Simulation summary

When Cu5PdS4 in Pmmn is calculated with r2SCAN meta-GGA, the copper 3d density of states at the Fermi energy per eV per copper atom is 0.28, the palladium 4d density of states at the Fermi energy per eV per palladium atom is 0.88 and the sulfur 3p density of states at the Fermi energy per eV per sulfur atom is 0.54. When Y3RhAg2 in P-3m1 is calculated with r2SCAN meta-GGA, the yttrium 4d density of states at the Fermi energy per eV per yttrium atom is 0.85, the rhodium 4d density of states at the Fermi energy per eV per rhodium atom is 0.33 and the silver 4d density of states at the Fermi energy per eV per silver atom is 0.081. We ran r2SCAN meta-GGA on Ni5Si in Amm2 and found that its nickel 3d density of states at the Fermi energy per eV per nickel atom is 1.11 and its silicon 3p density of states at the Fermi energy per eV per silicon atom is 0.18. When Ti3AlN in Cmcm is calculated with r2SCAN meta-GGA, the titanium 3d density of states at the Fermi energy per eV per titanium atom is 0.81, the aluminum 3p density of states at the Fermi energy per eV per aluminum atom is 0.16 and the nitrogen 2p density of states at the Fermi energy per eV per nitrogen atom is 0.036.